DFT results

Formula & System & Functional & Remark & Result \\
\hline
amorphous SiO$_{2}$ bearing 2.1 trimethylsiloxy (OSiMe3) groups and 2.1 OH per nm² & O atom (in C11H20O2; bonded to H and C; donating an H bond to O) of reacted 2,2,6,6-tetramethyl-3,5-heptanedione (enol) (turned into C12H23O2 (with CH3 from the slab, on Si)), adsorbed at an areal density of 0.69/nm² & PBEsol ΔSCF on r2SCAN+rVV10 geometries & its lab check passed, but had no case like this; one small patch, and a learned potential made the glass; the surface is metastable, as it has a lower form; other products may be lower & O 1s core ionization energy (relative to the vacuum level of the surface with no adsorbate, calibrated using one experimental peak) 537.38 eV; O 1s relative binding energy (substrate line set to zero) -0.16 eV \\
clean wurtzite ZnO(10-10) & surface O atom (bonded to 4 Zn; 0.2 Å below the adsorbate-free surface's top heavy atom; one of 2 alike) beside reacted MoO2Cl2 (split into ClMoO2 (on O and Zn) and Cl (on Zn)), adsorbed at an areal density of 0.75/nm² & r2SCAN ΔSCF on r2SCAN+rVV10 geometries & its lab check passed, but had no case like this; other products may be lower & O 1s core ionization energy (relative to the vacuum level of the surface with no adsorbate, calibrated using one experimental peak) 534.98 eV; O 1s relative binding energy (substrate line set to zero) -0.49 eV; O 1s core-level shift excluding final-state screening, relative to the same line of the substrate -0.64 eV; final-state relaxation term in BE(O 1s) − BE(substrate O 1s) 0.15 eV \\
clean monoclinic ZrO$_{2}$(-111) surface & surface O atom (bonded to 2 Zr, and to Si of the adsorbate; 0.1 Å above the adsorbate-free surface's top heavy atom) beside reacted SiMe3F (split into C3H9Si (on O) and F (on Zr)), adsorbed at an areal density of 0.75/nm² & r2SCAN ΔSCF on r2SCAN+rVV10 geometries & its lab check passed, but had no case like this; other products may be lower & O 1s core ionization energy (relative to the vacuum level of the surface with no adsorbate, calibrated using one experimental peak) 536.03 eV; O 1s relative binding energy (substrate line set to zero) 0.88 eV; O 1s core-level shift excluding final-state screening, relative to the same line of the substrate 0.16 eV; final-state relaxation term in BE(O 1s) − BE(substrate O 1s) 0.72 eV \\
amorphous HfO$_{2}$ with 6.7 F atoms/nm² & surface O atom (bonded to H and 3 Hf; 3.5 Å below the adsorbate-free surface's top heavy atom) beside reacted HCOOH (split into CHO2 (on Hf) and H (on O)), adsorbed at an areal density of 0.84/nm² & HSE06 ΔSCF on r2SCAN+rVV10 geometries & its lab check passed, but had no case like this; one small patch, and a learned potential made the glass; the surface is metastable, as it has a lower form; other products may be lower & O 1s core ionization energy (relative to the vacuum level of the surface with no adsorbate, calibrated using one experimental peak) 537.94 eV; O 1s relative binding energy (substrate line set to zero) 2.31 eV \\